Simulation summary

compound  case  functional  remark  ¹⁷O quadrupole coupling constant (C_Q) [MHz]
a-InGaZnO4 at a low density of 5.53 g/cm³  O atom (bonded to 1 In, 1 Ga and 1 Zn; 3.96 Å from the defect) at an O vacancy holding one H (charge -1; as H on metal; the missing O was bonded to 1 In and 2 Ga; nearest metals Ga at 1.6 Å, In at 2.1 Å, Ga at 2.5 Å, Zn at 3.4 Å and In at 3.5 Å)  HSE06 on r²SCAN geometries  such values missed their lab check; a learned potential made the glass; metals trap two of the electrons, and in HSE06 such forms are almost never as stable as charge +1; includes a lasting rearrangement of the glass  5.20